| compound | symmetry | theory | remark | mixing enthalpy with respect to I4/mmm La<sub>3</sub>Au<sub>2</sub> and I4/mmm La<sub>3</sub>Ag<sub>2</sub> [meV atom⁻¹] |
|---|---|---|---|---|
| La3AgAu | Cmcm | LDA | doubtful: it includes the strain energy of another functional's geometry | -1.885 |